{"compound": "rhombohedral LiNiF₃", "space_group": "R-3", "method": "r2SCAN+rVV10", "volume [Å3/atom]": 10.0}
{"compound": "CsRbNi2F6", "space_group": "P4/mmm", "method": "r2SCAN+U", "volume [Å3/atom]": 14.1}